{"formula": "amorphous SiO2 surface bearing 4.1 OH groups per nm²", "case": "reaction [C4H12NSi]* + Ru(C6H6)(chd) → [C4H12NSi]Ru(C6H6)* + chd (Ru(C6H6)(chd) = (benzene)(1,3-cyclohexadiene)ruthenium) at a full inhibitor layer of bis(dimethylamino)dimethylsilane (bound by SiMe2(NMe2)2 + H* → SiC4H12N* + C2H7N; 2.1 per nm²), less one molecule per cell,, cell footprint 1.45 nm²", "xc": "optB88-vdW//r²SCAN+rVV10", "remark": "not checked against measurements; a spectator ligand has slipped on or left its metal; an unconfirmed saddle; one patch of a glass that a learned potential made; the reference layer relaxed to a lower form; the slab has a lower form", "transition-state energy (relative to the separated reactants) [eV]": 1.55, "activation barrier (from the adsorbed state) [eV]": 2.64}